rhombohedral Mg1 Pb4 S5 (#166)
functional: HSE06 hybrid DFT
volume: 25 Å³ per atom